Calculated properties

orthorhombic Ag₂Cd (space group Immm, No. 71), +2.4% equibiaxial strain in (001); GGA-PBE; a 3.121 Å; lattice constant b 4.241 Å; c 8.786 Å; theoretical density 9.371 g cm⁻³; mean NN distance 2.920 Å; minimum first-shell distance around Cd 2.920 Å
fluorite-type NiSi₂, ε_biax = +3% in the (110) plane, all other strains zero; GFN1-xTB (tight binding); energy relative to the unstrained structure 15.86 meV atom⁻¹; average in-plane stress (σ_xx + σ_yy)/2 (tensile > 0) 5.079 GPa
FeNiV2O8 (space group C2/m); PBE+U; cell volume per atom 12 A^3/atom
orthorhombic Ta₂GeTe (space group Imm2, No. 44), ε_biax = +3% in the (010) plane, all other strains zero; GGA-PBEsol; DOS near E_F (about ±0.2 eV) 0.265 states/eV per atom; average Fermi velocity 3.754 10⁵ m/s; energy relative to the unstrained structure 34.55 meV atom⁻¹; average in-plane stress (σ_xx + σ_yy)/2 (tensile > 0) 9.133 GPa
monoclinic ordered Sn₀.₂Si₀.₈ (space group Cm, No. 8), +2.4% equibiaxial strain in (001); GGA-PBEsol; a 7.076 Å; lattice constant b 4.095 Å; c 16.38 Å; theoretical density 3.268 g cm⁻³; mean NN distance 2.410 Å; minimum first-shell distance around Sn 2.542 Å
BaAg2TiSe4 (space group I222); PET-MAD-S 1.6 (machine-learned potential); lowest ω_opt(Γ) (< 0 if imaginary) 31.28 1/cm
SiGe (space group Imm2); GFN1-xTB (tight binding); cell volume per atom 23 A^3/atom
hexagonal ordered Hf₀.₅Ti₀.₅N (space group P6̄m2, No. 187); GGA-PBEsol; ΔH_f -1.8 eV per atom